{"compound": "4H-silicon carbide", "space_group": "P6_3mc", "system": "substitutional F on the C site, 4H structure, F displaced from the hexagonal carbon site on relaxation, defect charge +1", "method": "r²SCAN", "interatomic distance between F and the 3rd through 4th nearest of the silicon atoms neighboring it or its unrelaxed position [Å]": 2.52, "F–Si bond-stretching force constant (3rd to 4th closest Si atoms among the neighbours of F and of its original site) [eV/Å²]": 2.1}